Simulation summary

AgCu (space group P3m1), -2.25% equibiaxial strain in (11-20)
functional: r2SCAN+D4
density of states within about 0.2 eV of the Fermi energy: 0.270 states/eV per atom
average band velocity magnitude at E_F: 11.72 10⁵ m/s

YSc2In2N5 (space group R-3m), -0.5% biaxial strain in the (11-20) plane
functional: PBEsol
hole effective mass m_h* harmonically averaged over directions: 0.411 m₀
strain energy E_s: 0.853 meV atom⁻¹
mean in-plane normal stress in the tension-positive convention: -2.002 GPa

In3Ga4AlSe8 (space group P3m1)
functional: MACE-MPA-0+D3(BJ) (machine-learned potential)
V/N: 26.6 Å^3/atom

W2Mo2Se7Te (space group P3m1)
functional: PBE+D3(BJ)
lattice constant a: 3.304 Å
length of lattice vector c: 25.77 Å
mass density: 8.451 g cm⁻³
mean nearest-neighbour distance: 2.547 Å

Fe3CoP4O16 (space group Pm)
functional: PBE+U
V/N: 11.9 Å^3/atom

CsLaS2 (space group R-3m), +3% biaxial strain in the (0001) plane, other dimensions held
functional: PBEsol
mean nearest-neighbour distance: 3.093 Å
shortest Cs–X distance (X in the first shell): 3.575 Å
longest center-to-vertex distance in the Cs coordination polyhedron: 3.575 Å

Hg3STe2 (space group P-3m1)
functional: optB88-vdW
remark: doubtful: it includes the strain energy of another functional's geometry
E_form: 0.01 eV/atom

periclase (magnesium oxide)
functional: PET-OMat-S (machine-learned potential)
Hill-averaged shear modulus G_H: 116.5 GPa
isotropic Young's modulus in the Voigt–Reuss–Hill (VRH) scheme: 278.6 GPa
ν_H: 0.196
longitudinal sound velocity v_l (polycrystalline): 9.418 km/s
shear sound speed (polycrystalline): 5.793 km/s
Debye temperature from elastic wave velocities: 894.2 K
expt.: shear modulus 130 GPa, Young's modulus 320 GPa (cubic), Poisson's ratio 0.18 (rock salt, 293 K), longitudinal speed of sound 9.696 km/s (rock salt, 293 K, Hill average of single-crystal constants, resonance), transverse speed of sound 6.014 km/s (rock salt, 300 K, Hill average of single-crystal constants, ultrasonic pulse), Debye temperature 946 K (calorimetric, low-temperature limit)